First-principles data

crystal & case & method & remark & average cant angle of the tails, measured from the surface normal [°] \\
\hline
TiO₂ (anatase, (101) surface, no adsorbates) & ordered monolayer of the phosphonic acid C10H6F17O3P (R-PO(OH)2 → RPO3H* + H*, R = 1H,1H,2H,2H-perfluorodecyl, H* on a surface anion), 3.45 molecules per nm², 2 per cell & rev-vdW-DF2 & this kind of calculation missed its lab check; such tilts were far too large & 25.5 \\
α-Al₂O₃ (surface orientation (0001), no adsorbates) & ordered monolayer of the phosphonic acid C10H6F17O3P (R-PO(OH)2 → RPO3H* + H*, R = 1H,1H,2H,2H-perfluorodecyl, H* on a surface anion), 3.41 molecules per nm², 2 per cell & rev-vdW-DF2 & this kind of calculation missed its lab check; such tilts were far too large; protons moved, so the layer isn't quite the equation's product; includes a rearrangement of the surface & 34 \\
bare TiN(100) & ordered monolayer of the thiol C11H24S (R-SH → RS* + ½ H2, R = undecyl), 4.48 molecules per nm², 2 per cell & rev-vdW-DF2 & this kind of calculation missed its lab check; such tilts were far too large & 40.5 \\
(111)-oriented silicon passivated with one hydrogen atom on each topmost atom & ordered monolayer of the alkyne C14H26 (Si-H* + R-C≡CH → Si-CH=CHR*, R = dodecyl), 3.91 molecules per nm², 2 per cell & rev-vdW-DF2 & this kind of calculation missed its lab check; such tilts were far too large & 47 \\
clean Cu(111) single-crystal surface & ordered monolayer of the thiol C18H38S (R-SH → RS* + ½ H2, R = octadecyl), 5.21 molecules per nm², 2 per cell & rev-vdW-DF2 & this kind of calculation missed its lab check; without the metal adatoms that real thiolates bind; such tilts were far too large & 32 \\
bare (001)-oriented monoclinic HfO₂ surface & ordered monolayer of the thiol C12H10S (R-SH → RS* + H*, R = biphenyl-4-yl, H* on a surface anion), 2.53 molecules per nm², 2 per cell & rev-vdW-DF2 & this kind of calculation missed its lab check; such tilts were far too large; includes a rearrangement of the surface & 60 \\
bare (001)-oriented monoclinic WO₃ surface & ordered monolayer of the carboxylic acid C13H10O2 (R-COOH → RCOO* + H*, R = biphenyl-4-yl, H* on a surface anion), 3.69 molecules per nm², 2 per cell & rev-vdW-DF2 & this kind of calculation missed its lab check; such tilts were far too large; protons moved, so the layer isn't quite the equation's product & 41.5 \\
bare Mo(110) & ordered monolayer of the sulfonic acid C18H38O3S (R-SO3H → RSO3* + ½ H2, R = octadecyl), 4.09 molecules per nm², 2 per cell & rev-vdW-DF2 & this kind of calculation missed its lab check; such tilts were far too large & 45 \\
bare (111)-oriented Cu₂O surface & ordered monolayer of the sulfonic acid C18H38O3S (R-SO3H → RSO3* + H*, R = octadecyl, H* on a surface anion), 4.84 molecules per nm², 3 per cell & rev-vdW-DF2 & this kind of calculation missed its lab check; such tilts were far too large; a non-stoichiometric surface may be more stable; not every molecule is bonded to the surface; protons moved, so the layer isn't quite the equation's product; includes a rearrangement of the surface & 32 \\
clean Ta(110) single-crystal surface & ordered monolayer of the phosphonic acid C12H27O3P (R-PO(OH)2 → RPO3H* + ½ H2, R = dodecyl), 5.21 molecules per nm², 2 per cell & rev-vdW-DF2 & this kind of calculation missed its lab check; such tilts were far too large & 25 \\